[r2SCAN+rVV10] AgLa₆Se₅ (space group C2/m): 450 nm reflectance = 27 %, 550 nm reflectance = 17 %, 633 nm reflectance = 48 %, 650 nm reflectance = 53 %
[r2SCAN+rVV10] Bi₂In₆Pt (space group P6̄2m): 450 nm reflectance = 72 %, 550 nm reflectance = 75 %, 633 nm reflectance = 73 %, 650 nm reflectance = 72 %
[r²SCAN] SrAu5Al (space group I-4m2): 450 nm reflectance = 56 %, 550 nm reflectance = 67 %, 633 nm reflectance = 64 %, 650 nm reflectance = 64 %
[r²SCAN] Au₂Ti₅C₃ (space group R3̄m): 450 nm reflectance = 49 %, 550 nm reflectance = 50 %, 633 nm reflectance = 47 %, 650 nm reflectance = 46 %
[r²SCAN] Rh₅Y (space group P6/mmm): 450 nm reflectance = 64 %, 550 nm reflectance = 65 %, 633 nm reflectance = 69 %, 650 nm reflectance = 70 %
[r²SCAN] Fe6CoRh (space group Cmmm): 450 nm reflectance = 53 %, 550 nm reflectance = 55 %, 633 nm reflectance = 55 %, 650 nm reflectance = 55 %
[r²SCAN] Al₂AuPdSr (space group P4/nmm): 450 nm reflectance = 61 %, 550 nm reflectance = 65 %, 633 nm reflectance = 63 %, 650 nm reflectance = 62 %
[r²SCAN] VMnFe (space group P3m1): 450 nm reflectance = 54 %, 550 nm reflectance = 53 %, 633 nm reflectance = 57 %, 650 nm reflectance = 58 %
[r²SCAN] GaAgRhBa₂ (space group P4/nmm): 450 nm reflectance = 34 %, 550 nm reflectance = 44 %, 633 nm reflectance = 46 %, 650 nm reflectance = 48 %
[r²SCAN] OsRuAcSi₂ (space group I4̄m2): 450 nm reflectance = 39 %, 550 nm reflectance = 42 %, 633 nm reflectance = 40 %, 650 nm reflectance = 40 %
[r²SCAN] Ho2OsB6 (space group Pbam): 450 nm reflectance = 44 %, 550 nm reflectance = 44 %, 633 nm reflectance = 44 %, 650 nm reflectance = 44 %
[r2SCAN+rVV10] AlAuBa₂ (space group R3m): 450 nm reflectance = 50 %, 550 nm reflectance = 56 %, 633 nm reflectance = 62 %, 650 nm reflectance = 62 %
[r²SCAN] CaCu6Sn6 (space group Immm): 450 nm reflectance = 68 %, 550 nm reflectance = 70 %, 633 nm reflectance = 71 %, 650 nm reflectance = 71 %
[r²SCAN] Ca4Ag2Au (space group R-3m): 450 nm reflectance = 44 %, 550 nm reflectance = 67 %, 633 nm reflectance = 75 %, 650 nm reflectance = 76 %
[r2SCAN+rVV10] InSr₃P (space group C2/m): 450 nm reflectance = 37 %, 550 nm reflectance = 41 %, 633 nm reflectance = 41 %, 650 nm reflectance = 41 %
[r²SCAN] YAl2 (space group P63/mmc): 450 nm reflectance = 56 %, 550 nm reflectance = 56 %, 633 nm reflectance = 56 %, 650 nm reflectance = 55 %